Simulation summary

Compound	Case	Theory	Remark	Result
vacuum-separated Hf0.5Zr0.5O2 (001) slab containing 6 cation planes and constructed from the non-centrosymmetric orthorhombic structure (space group Pca2_1)	polar along c, alternating Hf/Zr cation planes, 26 Å² surface cell with 4 H2O added per face, faces named after the polarization direction as cut	r2SCAN on r2SCAN+rVV10 geometries	not checked against measurements; the film left that phase as it relaxed, and what it became depends on the search	slab energy in excess of the bulk crystal and free H2O at 0 K, divided by the total area of both surfaces -0.971 J/m^2; energy above the monoclinic bulk (space group P21/c), with H2O referenced to the free molecule at 0 K -211.8 meV per cation
vacuum-separated ZrO2 (101) slab containing 8 cation planes and constructed from the non-centrosymmetric orthorhombic structure (space group Pca2_1)	P_s along c, 2 × (OH⁻ on the + face, H⁺ on the − face) adsorbed per cell of area 37 Å²	PBEsol on r2SCAN+rVV10 geometries	not checked against measurements; includes the effect of the field from its faces' net charge; it may have no barrier to the lower form; only metastable	slab energy in excess of the bulk crystal and free H2O at 0 K, divided by the total area of both surfaces 0.931 J/m^2; energy above the monoclinic bulk (space group P21/c), with H2O referenced to the free molecule at 0 K 321.5 meV per cation; reaction energy relative to the bare film per pair of charges added to the surfaces, with uptake of H2O (negative if favorable) -1.974 eV
a free-standing (011) film of 16 cation layers cut from polar orthorhombic (Pca21) HfO2	polar axis c, bare, faces named by its polarization as cut	PBEsol on r2SCAN+rVV10 geometries	not checked against measurements; the film left that phase as it relaxed, and what it became depends on the search; the phase may yet survive in DFT; a lower form may have been missed	slab energy in excess of the bulk crystal divided by the total area of both surfaces 1.599 J/m^2; energy above the bulk monoclinic (P21/c) polymorph 291.7 meV per cation; E_vac(P+ face) − E_vac(P− face) 0.00 eV